First-principles data

compound  system  theory  remark  b(⁹¹Zr) (axial hf coupling, A∥ = a + 2b) [MHz]
monoclinic ZrO2  complex formed by H at an interstitial site and a La dopant on a Zr site (H_i–La_Zr), charge +1, spin 1/2, about C1 symmetry, nucleus: Zr with 7 O at 2.03 to 2.32 Å, 3.95 Å from the atom with the most spin  PBEsol on HSE06 geometries  a lower, rearranged state exists; the isotropic part lacks core polarization  -4.32